Simulation summary

rev-vdW-DF2 run on Cs adatom on a freestanding 2H-MoS2 monolayer (remark: depends on the cell's size; not checked against measurements) finished: binding energy of the free neutral atom to the sheet (positive if bound) = 1.96 eV
rev-vdW-DF2 run on bare monoclinic HfO2(001), ordered monolayer of the carboxylic acid C13H23F3O2 (R-COOH → RCOO* + H*, R = 12,12,12-trifluorododecyl, H* on a surface anion), 3.79 molecules per nm², 1 per cell (remark: this kind of calculation missed its lab check; includes a rearrangement of the surface) finished: monolayer thickness (from the uncoated surface's top atom to the molecules', not counting H) = 12.7 Å
r²SCAN run on diamond (C), substitutional Se atom (SeC), spin magnetic moments of 0 and 1 μB in charge states +2 and +1, respectively (remark: such values missed their lab check) finished: emission width at 0 K (hole capture at charge +1) = 0.40 eV
r2SCAN+rVV10 run on layered hexagonal (held flat) ZnS with Cd on 50% of the cation sites, stress-free, one quasi-random Zn24Cd24S48 cell finished: volume per cation site = 43.21 Å³, c/a ratio = 1.384